Calculated properties

TaTeSe, atomically thin sheet | r2SCAN+rVV10 | density of states within about 0.2 eV of the Fermi level 0.840 states/eV per atom
Ni2NbZr [Pm, No. 6], -2.4% uniaxial strain along [010] | DFT (LDA) | density of states within about 0.2 eV of the Fermi level 1.110 states/eV per atom | mean Fermi velocity 2.024 10⁵ m/s
1T-CrSe2, +1% uniaxial strain along [11-20] | rVV10 | density of states within about 0.2 eV of the Fermi level 0.602 states/eV per atom | mean Fermi velocity 3.684 10⁵ m/s | spin polarisation near the Fermi level 66.19 % | largest spin moment on one atom 2.425 μB | energy relative to the unstrained cell 0.522 meV/atom | uniaxial stress, positive in tension 0.799 GPa
ordered Hf0.5Ti0.5Si2 [F222, No. 22], at 7.5 GPa | DFT (PBEsol) | density of states within about 0.2 eV of the Fermi level 0.339 states/eV per atom
BaSrRuO4 [I4mm] | DFT (r2SCAN) | density of states within about 0.2 eV of the Fermi level 0.521 states/eV per atom
ZrN [P6_3/mmc, No. 194] | optB88-vdW | density of states within about 0.2 eV of the Fermi level 0.283 states/eV per atom
ZnAgZrC2 [I-4m2, No. 119], at 1.5 GPa | DFT (PBEsol) | density of states within about 0.2 eV of the Fermi level 0.430 states/eV per atom
ordered Si0.5Ge0.5 [P6_3/mmc, No. 194] | WC | density of states within about 0.2 eV of the Fermi level 0.365 states/eV per atom | mean Fermi velocity 11.18 10⁵ m/s | energy relative to the P3m1 structure 265.4 meV/atom
Na3Sb [Pmm2] | WC | density of states within about 0.2 eV of the Fermi level 0.229 states/eV per atom
NbAs [P6_3/mmc, No. 194] | DFT (LDA) | density of states within about 0.2 eV of the Fermi level 0.508 states/eV per atom | mean Fermi velocity 2.650 10⁵ m/s
InPdAg2Au [R3m, No. 160], -2.4% biaxial strain in the (0001) plane | r2SCAN+rVV10 | density of states within about 0.2 eV of the Fermi level 0.287 states/eV per atom
eta-InCu2 [P6_3/mmc, No. 194] | rev-vdW-DF2 | density of states within about 0.2 eV of the Fermi level 0.193 states/eV per atom
rock-salt LaP [Fm-3m], +2.4% shear strain between [110] and [001] | PBE+D3 (remark: doubtful) | density of states within about 0.2 eV of the Fermi level 0.095 states/eV per atom
WNbO4 [Cmmm, No. 65], -1.6% uniaxial strain along [100] | DFT (PBEsol) (remark: doubtful: the average over energy may be far from the value at the Fermi level itself, and can even change the other way) | density of states within about 0.2 eV of the Fermi level 0.471 states/eV per atom
B1-MoN [Fm-3m, No. 225] | DFT (PBEsol) | density of states within about 0.2 eV of the Fermi level 0.801 states/eV per atom | mean Fermi velocity 6.381 10⁵ m/s
W3NbCN3 [P3m1, No. 156], on the lattice of VW3CN3 | DFT (r2SCAN) | density of states within about 0.2 eV of the Fermi level 0.343 states/eV per atom
L12 MnNi3 [Pm-3m, No. 221] | DFT (PBEsol) | density of states within about 0.2 eV of the Fermi level 1.122 states/eV per atom | spin polarisation near the Fermi level 10.21 % | largest spin moment on one atom 3.059 μB; vs experiment: ordered moment = 3.18 μB (powder, for Mn, ordered, W = 0.905, neutron diffraction)
ψ-In2Au3, -1% biaxial strain in the (0001) plane | DFT (PBE) | density of states within about 0.2 eV of the Fermi level 0.299 states/eV per atom | mean in-plane stress, positive in tension -1.406 GPa
RuZrBa2O6 [P4/mmm, No. 123] | DFT (PBEsol) (remark: doubtful) | density of states within about 0.2 eV of the Fermi level 0.443 states/eV per atom | spin polarisation near the Fermi level 7.19 % | largest spin moment on one atom 0.476 μB
Ru3MoV2Si3 [Amm2, No. 38] | DFT (r2SCAN) | density of states within about 0.2 eV of the Fermi level 0.908 states/eV per atom
SnZrSe4, atomically thin sheet, +2% uniaxial strain in its plane, at right angles to a shortest lattice vector | DFT (PBEsol) | density of states within about 0.2 eV of the Fermi level 0.192 states/eV per atom | energy relative to the unstrained cell 2.527 meV/atom | uniaxial stress, positive in tension 1.010 N/m
NaBiNb2O6 [P4mm] | DFT (PBEsol) | density of states within about 0.2 eV of the Fermi level 0.436 states/eV per atom
Ge2SbGaTe5 [P3m1, No. 156], +1.6% biaxial strain in the (0001) plane, other dimensions held | MS2 | density of states within about 0.2 eV of the Fermi level 0.259 states/eV per atom
Cu [Fm-3m] | DFT (LDA) | density of states within about 0.2 eV of the Fermi level 0.306 states/eV per atom | mean Fermi velocity 10.83 10⁵ m/s